Computed values

Task: estimate the HSE06 hybrid DFT result for a hafnium-on-zirconium substitution (Hf_Zr) (3-fold site) in Zr3AlC2 MAX phase in P63/mmc (1-in-24 replacement).
Answer: substitution energy E_sub 0.00 eV

Task: estimate the r2SCAN meta-GGA result for a calcium-on-scandium substitution (Ca_Sc) in CrB-type scandium monosilicide in Cmcm (1-in-14 replacement).
Answer: substitution energy E_sub 1.17 eV

Q: What does optPBE-vdW give for In substituting for Mg in MgHgO2 in R-3m (1 in 13) (remark: doubtful: it includes the strain energy of another functional's geometry)?
A: The substitution energy E_sub is 2.97 eV.

Task: estimate the SevenNet-0 (machine-learned potential) result for Li substituting for Zn in VZn3Ga3 in R-3m (1 in 12).
Answer: substitution energy E_sub -0.21 eV